First-principles data

Within PBE0-D3(BJ)/SMD//B3LYP-D4, F⁻-assisted aqueous H2O2 oxidation of Si-H in the Si(SiH3)2(OH)-H model cluster of silicon (3 additional explicit waters, 1 M preassociated etchant, alternative (not the lowest) path, multistep oxidation) (remark: this method missed its lab check) is found to have a largest free energy barrier at 25 °C measured from the reactants or any preceding minimum of 85.7 kJ mol⁻¹.
Within r2SCAN + T-matrix, a Li-for-Ga substitution (Li_Ga) in wurtzite gallium nitride (defect charge of -2) (remark: not checked against measurements; the defect's scattering is probably a little low; a charged defect's resonance can depend on the cell's size) is found to have a lowest phonon scattering resonance frequency (sharp or broad) from phase-shift analysis of 7.7 THz.
Within rev-vdW-DF2, the NiSi(010) slab with one Mg atom substituted at the Si site 5.0 Å below its Ni/Si-terminated surface (crystal axes b, a, c in order of increasing length) is found to have a height h of Mg above the top atoms of the bare surface of -4.91 Å, a deviation of the magnesium atom from the regular lattice position of 0.15 Å, a Mg–Ni nearest-neighbour distance of 2.43 Å, a Mg–Si nearest-neighbour distance of 2.73 Å, a net charge on magnesium (Bader partitioning) of 1.48 e and a maximum host-atom displacement of 0.27 Å.
Si diffusion along the Σ3 (111)[1-10] symmetric tilt grain boundary in fcc Rh was studied in r2SCAN (remark: this method missed its lab check), where its segregation energy relative to the most stable site in bulk Rh (negative = favourable) equals -0.07 eV.
interstitial H in amorphous In-Sb oxide (In:Sb = 5:1) (charge -1, as a hydroxyl whose O is bonded to In at 2.16 Å, In at 2.19 Å, In at 2.63 Å, with the next O 2.15 Å from H) was studied in r2SCAN (remark: a learned potential made the glass; this method's wavenumbers just missed their lab check), where its O-H stretching frequency in the harmonic approximation equals 3626 cm^-1, its oxygen–hydrogen bond length equals 0.971 Å and its Bader net charge on hydrogen equals 0.56 e.
Within HSE06 on r2SCAN geometries, SiC (P63mc) (wurtzite structure, in shear on (0001) along [1-100], other stresses relaxed) (remark: the same calculation in r2SCAN missed its lab check) is found to have a theoretical shear strength estimated at the r2SCAN peak-stress strain of 36.4 GPa.
Within r2SCAN, a Si dangling bond (backed by three C) with added NH2 near the interface of Al2O3 on 4H-SiC(0001) (depth 0.9 Å in the 4H-SiC, Al2O3 on Si-face (0001), interface 1) (remark: one site in one model; the site was built around H, so may be tight; a lower structure may be missing; the passivant also bonds to other atoms; its depth differs with its charge; not checked against measurements) is found to have a dissociation energy into the defect plus a free NH2 radical (positive if bound), charge 0 conserved of 3.77 eV, a binding energy (positive if bound) relative to a free NH2 radical (Fermi level at the VBM of 4H-SiC) of 2.63 eV, a binding energy (positive if bound) relative to a free NH2 radical (Fermi level at mid-gap of 4H-SiC) of 3.77 eV and a binding energy (positive if bound) relative to a free NH2 radical (Fermi level at the CBM of 4H-SiC) of 3.29 eV.
Within LDA, parallel-stacked MgCl2 on top of PtS2, halfway from AbC AbC to AbC BcA stacking (site order bottom to top, uppercase = anion, coherently strained layers) (remark: not checked against measurements) is found to have a bilayer energy minus that of the AbC AbC stacking sequence of 12.33 meV per unit cell, an interlayer separation measured between the facing planes of atoms of 3.084 Å and a change in electrostatic potential from the bottom vacuum to the top vacuum of 178.7 mV.
a free-standing (001) film of 6 cation layers cut from tetragonal (P42/nmc) Hf0.5Zr0.5O2 (indexed on a 3.6 × 3.6 × 5.2 Å cell, Hf and Zr in alternate planes, with 1 HF taken up on each face per 26 Å² cell) was studied in r2SCAN+rVV10 (remark: not checked against measurements; the film left that phase as it relaxed, and what it became depends on the search; sensitive to the arrangement of H; the k-mesh can miss a band edge), where its ionization energy of the surface with the higher vacuum level equals 7.90 eV, its ionization energy (IE) on the side with the lower vacuum energy equals 7.76 eV, its E_vac − E_CBM at the surface with the higher vacuum level equals 3.39 eV and its χ (surface with lower E_vac) equals 3.25 eV.
Within ωB97M-V//ωB97X-D3(BJ), the gas-phase abstraction Pt(CH3)2(cod) + NH2 → Pt(CH2)(CH3)(cod) + NH3 (cod: 1,5-cyclooctadiene) (remark: this method missed its lab check on activation energies) is found to have an activation enthalpy at 298 K relative to the separated reactants on the doublet surface of 18.6 kJ mol⁻¹.
A W-for-Hf substitution (W_Hf) in ferroelectric orthorhombic hafnium oxide (charge +1, spin 1/2, about C1 symmetry, nucleus: Hf with 7 O at 2.03 to 2.26 Å, 3.47 Å from the atom with the most spin) was studied in PBEsol on HSE06 geometries (remark: the electron may be partly the host's own), where its N↑ − N↓ in the atom's Voronoi cell equals 0.004 electrons.
Within rev-vdW-DF2, *HfF → *Hf + *F on the mixed Hf/N-terminated HfN(100) surface (remark: this method missed its lab check) is found to have an activation energy (E_a) relative to the adsorbed reactant state of 1.24 eV.
Within TASK, O_i point defect near the interface of a-HfO2 on a-In3GaZn2O8 (charge-dependent bonding (+2: 3 Hf + 1 O, -2: 3 Hf), 5.1 Å within a-HfO2 from interface 1) (remark: one site in one model; the glass itself may hold the carrier; includes a wider rearrangement of the stack; the defect moves or rebonds away from this site; the same calculation in HSE06 missed its lab check) is found to have an E(0/-2) − E_V, with E_V of amorphous In3GaZn2O8 of 0.24 eV.
Within LC-ωPBE-D3(BJ)/SMD//B3LYP-D4, Sn-N cleavage by F⁻(aq) in Sn(OH)3-NHSn(OH)3 (oxidized Sn nitride surface, cluster model) (pathway with the entering group first bound to the metal, at 1 M etchant with 3 more explicit waters) (remark: this method missed its lab check; the metal has fewer neighbors than in many solids, so may react far more easily than its film; the metal may hold too few waters; ωB97M-V's barriers on metals are below measured ones; forms with a further bridge, which can be much lower, were left out) is found to have a log10 of the per-bond transition state theory rate in s⁻¹ at 25 °C in 1 M etchant of 0.9.
Within r2SCAN with HSE06 band edges, a Ge-for-Zr substitution (Ge_Zr) in antiferroelectric lead zirconate (remark: the host's gap is unsure) is found to have a trap level E_t − E_v (0/2-) of 3.26 eV and a trap depth E_c − E_t (0/2-) of 0.60 eV.
Within r2SCAN on rescaled PBEsol geometries, a self-supporting film (orientation (111), thickness 0.68 nm) of platinum (Pt) (Fm-3m, #225) (slab of 3 atomic layers, ordered Cl adlayer (7.5 atoms/nm²) on the top surface, 300 K, transport along [10-1]) (remark: not checked against measurements; the adsorbed atoms are so close that they probably repel and overlap) is found to have a width-normalized ballistic conductance of 12.5 G₀/nm, a ballistic conductance per unit area of 1.42 ×10¹⁵ S/m², a ballistic conductance per unit area relative to bulk of 0.698, a CRTA conductivity divided by the bulk value at identical τ of 0.570 and a ballistic conductance relative to the clean film along the same crystal direction of 0.787.
Lu2Ni2In (Cmmm) ((001) top surface, current in that plane and perpendicular to [100], single crystal with fully diffuse surfaces, with the a axis shorter than b) was studied in r2SCAN + a Boltzmann size-effect model (remark: not checked against measurements; its bulk resistivity comes from a calculation that missed its lab check), where its line resistivity at 295 K (5 nm CD, aspect ratio 1) equals 75.6 uOhm cm, its line resistivity at 295 K (10 nm CD, aspect ratio 1) equals 55.7 uOhm cm and its line resistivity at 295 K (20 nm CD, aspect ratio 1) equals 45.0 uOhm cm.
Within DD-PBE0 on HSE06 geometries, a H–Si defect pair (H_i–Si_Ge) in diamond-cubic germanium (spin-1/2 defect with charge 0, symmetry close to C3v, in the experimental host lattice) (remark: this charge is never the stable one; probably depends on the cell's size) is found to have a spin population summed over all Ge atoms of 0.87 electrons, a spin population summed over all H atoms of 0.05 electrons and a spin population summed over all Si atoms of 0.08 electrons.
La on Al's site next to a vacancy of O in alpha-Al2O3 (R-3c) (in its lowest form at each charge) was studied in HSE06 (remark: not checked against measurements), where its trap level E_t − E_v (+/0) equals 4.69 eV, its pressure coefficient of the (+1/0) charge transition level with respect to the valence band edge equals 2 meV/GPa and its pressure coefficient of the (+1/0) transition level relative to the conduction band, as depth below the CBM equals 49 meV/GPa.
the reaction Cu(Me-amd)* → Cu* + Me-amd* on Al-terminated θ-CuAl2(001) (Me-amd: N,N'-dimethylacetamidinate) was studied in harmonic transition-state theory on rev-vdW-DF2 (remark: this method missed its lab check on barriers; the surface itself rearranges; the saddle has no imaginary mode on a rigid slab), where its log10 of the reverse reaction rate per site in s⁻¹ at unit coverages and 300 °C equals 8.0.
Within r2SCAN, an O atom (bonded to 3 In and 1 Zn; 3.92 Å from the defect) at interstitial H (charge +1; as a hydroxyl; nearest metals Zn at 2.4 Å, In at 2.6 Å, In at 2.7 Å, In at 2.7 Å and Zn at 3.0 Å) in a-InZnO (In:Zn = 2:1) (remark: not checked against measurements; a learned potential made the glass; includes a lasting rearrangement of the glass; without the cell's charged background, about 0.2 eV higher per unit of positive charge; with the core hole its sign may differ) is found to have an O 1s binding energy shift in the initial-state approximation, relative to the O mean in the pristine film of 0.42 eV and an initial-state chemical shift of the O 1s XPS binding energy from the same atom's defect-free value of 0.17 eV.
Within r2SCAN on HSE06 geometries, a Ti–B defect pair (Ti_Mg–B_Mg) in rock-salt magnesium oxide (charge -1, spin 1, about Cs symmetry, nucleus: O with 4 Mg at 1.89 to 2.09 Å and 1 Ti at 2.08 Å, 2.08 Å from the atom with the most spin) (remark: in a test radical the isotropic part was over 25% off the all-electron value) is found to have a ¹⁷O isotropic hyperfine coupling constant of 9.86 MHz and an A_dip(¹⁷O) (A∥ = A_iso + 2A_dip) of 1.23 MHz.
Within PBEsol on HSE06 geometries, N on B's site next to a vacancy of B in h-BN (P63/mmc) (at the measured lattice, charge -2, spin 1/2, about C1 symmetry, nucleus: N with 1 N at 1.42 Å and 2 B at 1.44 to 1.47 Å, 1.42 Å from the atom with the most spin) is found to have an isotropic part of the nitrogen-14 hyperfine tensor of -1.80 MHz, a dipolar hyperfine coupling T of ¹⁴N (A∥ = A_iso + 2T) of 2.04 MHz, an e²Qq/h (¹⁴N) of 4.53 MHz and a N↑ − N↓ in the atom's Voronoi cell of 0.037 electrons.
CH3CH2O* on dmbd-precovered Ru(0001) (1.3 dmbd/nm²) (1.59 nm² cell, dmbd: 2,3-dimethylbutadiene) was studied in r2SCAN+rVV10//rev-vdW-DF2 (remark: the same calculation in rev-vdW-DF2 missed its lab check on clean surfaces; the clean surface's cell may differ in width), where its ΔE_ads relative to the clean surface (positive = weaker adsorption) equals 0.15 eV.